Calculations on Mg4Ca3 in P63/m with DFT-r2SCAN yield a near-Fermi-level density of states (DOS, window half-width ≈ 0.4 eV) of 0.731 states/eV per atom.

Calculations on a neutral Li_i center in VY6O12 in R-3 (supercell size: 38 atoms) with DFT (LDA) yield a near-Fermi-level density of states (DOS, window half-width ≈ 0.4 eV) of 0.501 states/eV per atom.